{"compound": "Fe4Pt3Pd2", "space_group": "C2/m", "method": "r2SCAN+rVV10", "near-Fermi-level density of states (DOS, window half-width ≈ 0.2 eV) [states/eV per atom]": 0.647, "spin polarization around the Fermi energy [%]": -63.74, "largest single-site spin moment (m_max) [μ_B]": 3.329}
{"compound": "IrSn2", "space_group": "Fm-3m, #225", "system": "Li substituting for Sn, 1 out of 16", "method": "DFT (LDA)", "near-Fermi-level density of states (DOS, window half-width ≈ 0.4 eV) [states/eV per atom]": 0.503}
{"compound": "YHOSe", "space_group": "P21/m", "system": "(110) surface, 12.5 Å film", "method": "DFT-PBEsol", "E_surf [J/m2]": 0.95}
{"compound": "C2NbTa2W", "space_group": "P3m1, #156", "method": "vdW-DF3-opt2", "remark": "doubtful: it includes the strain energy of another functional's geometry", "heat of formation [eV/atom]": -0.50}
{"compound": "V(111) surface", "space_group": "Im-3m, #229", "system": "7.7 Å thin film", "method": "HSE12", "near-Fermi-level density of states (DOS, window half-width ≈ 0.2 eV) [states/eV per atom]": 0.530}
{"compound": "Ge2MnPdSr", "space_group": "I-4m2, #119", "method": "HISS", "net magnetization [Bohr magnetons per atom]": 0.78}
{"compound": "Ca6GeO2Si", "space_group": "Fm-3m, #225", "method": "DFT-r2SCAN", "remark": "doubtful: the gap is so narrow that the bands may be inverted", "electron effective mass [mₑ]": 0.05}
{"compound": "Ca5Ir3O12", "space_group": "P-62m, #189", "system": "Pb substituting for Ca (6-fold site), 1 out of 10", "method": "DFT-PBEsol", "near-Fermi-level density of states (DOS, window half-width ≈ 0.4 eV) [states/eV per atom]": 0.489}
{"compound": "InN3Sc2", "space_group": "Pmmm, #47", "system": "neutral interstitial N, 24-site supercell", "method": "B1WC", "theoretical energy of the lowest unoccupied state relative to the highest occupied state [eV]": 0.835, "total magnetic moment per cell [μ_B]": 1, "largest single-site spin moment (m_max) [μ_B]": 0.248}
{"compound": "Ga2Al3P4Sb", "space_group": "Imm2", "system": "S substituting for P (site 3 of 4), 1 in 12", "method": "SevenNet-0+D3(BJ) (machine-learned potential)", "substitution energy [eV]": -0.58}
{"compound": "Hf2O8TiW(010) surface", "space_group": "Imm2, #44", "system": "10.1 Å thin film", "method": "DFT-r2SCAN", "theoretical band-gap energy [eV]": 0.00}
{"compound": "BaS3Te", "space_group": "Pnma, #62", "method": "HSEsol", "median optical transition energy E_med [eV]": 5.219}
{"compound": "FeHfMg2Rh4", "space_group": "P4/mmm, #123", "method": "DFT-PBEsol", "lattice constant a [angstrom]": 4.358, "lattice constant c [angstrom]": 6.198, "mass per unit volume [g/cc]": 9.801, "mean distance to the closest neighbouring atom [angstrom]": 2.655, "mean nearest-neighbour (NN) distance of hafnium for a coordination number of 8 [angstrom]": 2.712}
{"compound": "AlCsSe2(001) surface", "space_group": "C2/c, #15", "system": "16.6 Å thin film", "method": "DFT-PBEsol", "electron affinity [eV]": 2.69}
{"compound": "SrAg6Zn6", "space_group": "C2/m", "system": "Au substituting for Zn (site 1 of 2), 1 in 12", "method": "DFT-r2SCAN", "near-Fermi-level density of states (DOS, window half-width ≈ 0.4 eV) [states/eV per atom]": 0.321}
{"compound": "tolovkite (IrSSb)", "space_group": "P213, #198", "method": "HSEsol", "theoretical band-gap energy [eV]": 2.18}
{"compound": "Sr2Ca3IrPd", "space_group": "P-1", "method": "r2SCAN+D3(BJ)+SOC", "near-Fermi-level density of states (DOS, window half-width ≈ 0.4 eV) [states/eV per atom]": 0.472}
{"compound": "Ba6S8Zr", "space_group": "Fm-3m, #225", "method": "AM05", "theoretical maximum gap around the Fermi energy [eV]": 2.214, "theoretical energy of the lowest unoccupied state relative to the highest occupied state [eV]": 2.214}
{"compound": "B2Ca3Pd9Sn", "space_group": "P-3m1, #164", "system": "Cd substituting for Ca (12-fold site), 1 out of 6", "method": "DFT-r2SCAN", "substitution energy [eV]": 1.12}
{"compound": "Al2As7Ga6Sb", "space_group": "Cm, #8", "method": "DFT-r2SCAN", "mh* (harmonic average over directions) [mₑ]": 0.177}
{"compound": "AgAl3Ni", "space_group": "R3m, #160", "system": "neutral Ni-on-Al antisite defect (next to 3 Ni), 35-site supercell", "method": "r2SCAN+rVV10", "near-Fermi-level density of states (DOS, window half-width ≈ 0.4 eV) [states/eV per atom]": 0.503}
{"compound": "AsBa4", "space_group": "I4/m, #87", "system": "neutral missing As atom, in the barium-rich limit, using a cell of 25 atoms", "method": "DFT-PBEsol", "formation energy [eV]": 0.51}
{"compound": "AlGeNi(110) surface", "space_group": "F-43m, #216", "system": "7.9 Å thin film", "method": "HSEsol", "remark": "doubtful: it includes the strain energy of another functional's geometry", "E_surf [J/m2]": 1.73}
{"compound": "Pd13Ni2", "space_group": "P-1", "method": "MACE-MPA-0 (machine-learned potential)", "K0 [GPa]": 150}